Calculated properties

The (10-10) surface of Cu2InGaO4 in P-3m1 (8.2 Å film) was studied in DFT-PBEsol, where its average nearest-neighbour interatomic distance equals 1.886 angstrom, its z_max − z_min of the slab's atomic positions equals 7.628 angstrom and its shortest interatomic contact equals 1.820 angstrom.
Within DFT (r2SCAN), Al2CoRu in P4/mmm, #123 is found to have a V/N of 12.4 Å³ per atom.
Within SevenNet-l3i5 (machine-learned potential), a neutral Se vacancy (site 2 of 7) in Hf3TaSe7Te in P3m1 (36-atom cell, from the pure elements) (remark: doubtful: it includes the strain energy of another functional's geometry) is found to have an E_form of 2.37 eV.
Within DFT-PBEsol, the (110) surface of RbInS2 in I-42d (7.8 Å film) is found to have an electron affinity (EA) of 2.77 eV.
Within DFT-PBEsol, a (111)-oriented surface of fluorite-type cobalt disilicide in Fm-3m, #225 (12.3 Å thin film) is found to have a surface energy σ of 1.73 J/m2.
spinel CuTi2S4 was studied in DFT (LDA) (remark: doubtful), where its density of electronic states g(E) within roughly 0.4 eV on either side of the Fermi level equals 0.460 states/eV per atom.
Within DFT-PBE, a (11-20)-oriented surface of ordered Mg0.5Cd0.5S in P3m1, #156 (8.2 Å thin film) is found to have an electron affinity (EA) of 3.87 eV.
Cu in Fm-3m was studied in DFT (LDA), where its density of electronic states g(E) within roughly 0.2 eV on either side of the Fermi level equals 0.299 states/eV per atom and its Fermi-surface average of vF equals 10.93 10⁵ m/s.
Within DFT-PBEsol, a Li substitutional on Zn in ZnGeCSe in I212121, #24 (dopant: Li, 25%) is found to have a lattice parameter along the a axis of 4.916 angstrom, a b-axis lattice constant of 5.187 angstrom, a lattice constant c of 10.46 angstrom, an average nearest-neighbor distance at the 2-coordinate dopant site of 2.166 angstrom and an atomic volume change ΔΩ/Ω0 of 0.243 %.
Within DFT-PBE, MgCr2Se4 in Fd-3m is found to have a maximum local spin moment of 3.177 Bohr magnetons.
A (010)-oriented surface of ScAl5N6 in C2/m, #12 (8.8 Å thin film) was studied in hybrid DFT (HSE06), where its computed lowest direct bandgap equals 1.893 eV.
A (010)-oriented surface of InGaAlP3 in Cm, #8 (4.0 Å thin film) was studied in DFT-PBE, where its surface energy σ equals 0.57 J/m2.
Within DFT-PBEsol, MgCd2ZnTe3S in P1, #1 is found to have a V/N of 29.6 Å³ per atom.
Within DFT-PBEsol, a (11-20)-oriented surface of hexagonal antiperovskite NaBa3N (16.7 Å thin film) is found to have an average nearest-neighbour interatomic distance of 2.982 angstrom, a z_max − z_min of the slab's atomic positions of 16.15 angstrom and a shortest interatomic contact of 2.647 angstrom.
The (10-10) surface of YSc2N3 in P-3m1 (11.3 Å film) was studied in DFT-PBEsol, where its work function equals 3.64 eV.
ZnAg3 in P63/mmc, #194 was studied in DFT-PBEsol (remark: doubtful: the cell and its end members may not have kept one structure), where its enthalpy of mixing ΔH_mix with respect to pure P63/mmc zinc and P63/mmc silver equals -38.93 meV per atom.